First-principles data

## Nb(110) + 3.3 O/nm² (adsorbed on the bare surface), surface unit cell of 0.92 nm²
r²SCAN+rVV10 results
remark: from a provisional projection
mean O-Nb ICOHP (added O bonded to 3 Nb): -4.47 eV
mean O-Nb bond order ICOBI (added O bonded to 3 Nb): 0.60